Calculated properties

TiSrO3 [R-3c], Sr_i
functional: r²SCAN with HSE06 band edges
remark: By its imaginary polar vibration the perfect crystal would distort at 0 K, and these numbers are for the undistorted form
trap level Et − Ev (+2/+1): 3.40 eV
trap depth Ec − Et (+2/+1): 0.00 eV
trap level Et − Ev (+1/0): 3.40 eV
trap depth Ec − Et (+1/0): 0.00 eV

GaIn2Cu3Se6 [C2], Ni_Cu, 4c (0.17, 0.5, 0.33)
functional: r²SCAN with HSE06 band edges
trap level Et − Ev (+1/0): 0.66 eV
trap depth Ec − Et (+1/0): 0.29 eV

ZrO2 [Pca21], Ge on Zr's site
functional: HSE06 hybrid DFT
trap level Et − Ev (+2/0): 0.99 eV
trap depth Ec − Et (+2/0): 4.52 eV
trap level Et − Ev (0/−2): 3.80 eV
trap depth Ec − Et (0/−2): 1.70 eV

In2S3 [R-3c], In vacancy
functional: r²SCAN with HSE06 band edges
trap level Et − Ev (−1/−3): 1.31 eV
trap depth Ec − Et (−1/−3): 0.08 eV

RuSi4P4 [P1], P vacancy, site 1a at 0.16 0.02 0.32
functional: r²SCAN with HSE06 band edges
trap level Et − Ev (−2/−3): 1.91 eV
trap depth Ec − Et (−2/−3): 0.34 eV

tetragonal Al2S3, Al_S, Wyckoff site 16h, x = 0, y = 0.02, z = 0.41
functional: r²SCAN with HSE06 band edges
remark: further charges may be stable
trap level Et − Ev (+3/+1): 1.51 eV
trap depth Ec − Et (+3/+1): 1.07 eV
trap level Et − Ev (+1/−1): 2.50 eV
trap depth Ec − Et (+1/−1): 0.09 eV

Y(BH4)3 [Fm-3c], H vacancy
functional: r²SCAN with HSE06 band edges
trap level Et − Ev (+1/0): 3.84 eV
trap depth Ec − Et (+1/0): 2.05 eV
trap level Et − Ev (0/−1): 5.38 eV
trap depth Ec − Et (0/−1): 0.51 eV

Ba3MgNb2O9 [P-3m1], Co on Mg's site
functional: r²SCAN with HSE06 band edges
remark: further charges may be stable
trap level Et − Ev (+3/+2): 1.17 eV
trap depth Ec − Et (+3/+2): 3.10 eV
trap level Et − Ev (+2/+1): 1.30 eV
trap depth Ec − Et (+2/+1): 2.97 eV
trap level Et − Ev (+1/0): 2.02 eV
trap depth Ec − Et (+1/0): 2.25 eV